Simulation summary

InN (space group P6_3mc) doped with 8.9×10²⁰ cm⁻³ of Se replacing 2.78% of the N atoms (periodically doped with neutral impurities, r2SCAN cell parameters from before doping, excluding SOC) was studied in LAK on r2SCAN geometries (remark: the same calculation in HSE06 missed its lab check), where its calculated host band gap change from the same number of free electrons alone (jellium countercharge, no dopant atoms) equals -0.018 eV, its blue shift of the absorption edge of the undoped host at the same electron concentration in jellium equals 1.662 eV, its electron optical effective mass (undoped host, same electron concentration, jellium background) equals 0.413 m0 and its Drude plasma frequency of the pristine host with the same electron concentration and a uniform compensating background equals 1.72 eV.
Within TASK on r2SCAN geometries, C-doped AlP (F-43m, 7.6×10²⁰ cm⁻³, 3.12% of P sites substituted) (periodically doped with neutral impurities, r2SCAN cell parameters from before doping, excluding SOC) (remark: the same calculation in HSE06 missed its lab check) is found to have a calculated carrier-induced bandgap shift at matched hole density (undoped host, uniform neutralising background) of 0.030 eV, an optical effective mass of the undoped host with the same number of holes in a jellium background of 0.633 m0 and a bare plasma energy of the undoped host with the same number of holes in jellium of 1.29 eV.
Within LAK on r2SCAN+rVV10 geometries, P-substituted 2H-WSe2 (P63/mmc, 1% of Se replaced, N_P = 3.2×10²⁰ cm⁻³) (layered bulk crystal, periodic neutral dopants, pristine r2SCAN+rVV10 cell, no SOC) (remark: the same calculation in HSE06 missed its lab check) is found to have a calculated carrier-induced bandgap shift at matched hole density (undoped host, uniform neutralising background) of 0.001 eV.
Hf-substituted GaN (P63mc, Ga-site dopant fraction 6.25%, dopant concentration 2.7×10²¹ cm⁻³) (periodically doped with neutral impurities, r2SCAN cell parameters from before doping, excluding SOC) was studied in r2SCAN (remark: the same calculation in HSE06 missed its lab check), where its calculated host band gap change from the same number of free electrons alone (jellium countercharge, no dopant atoms) equals -0.053 eV, its blue shift of the absorption edge of the undoped host at the same electron concentration in jellium equals 2.169 eV, its electron optical effective mass (undoped host, same electron concentration, jellium background) equals 0.637 m0 and its Drude plasma frequency of the pristine host with the same electron concentration and a uniform compensating background equals 2.44 eV.